Q: What does ωB97M-V/SMD//B3LYP-D4 with no outer waters give for the [Ti(C6H5O2)(OH)(H2O)4]²⁺ complex in water (octahedral, singlet, ligand bound by 1 phenolic O, protonated at phenolic O; ligand, in any protonation state: catecholate)?
A: The Wiberg bond order from Ti to the ligand's phenolic O is 1.12, the Wiberg bond index (WBI) between Ti and the hydroxo ligand is 1.19, the min. Ti–O(aqua) Wiberg bond order (WBO) is 0.33 and the max Wiberg BO for Ti–aqua bonds is 0.41.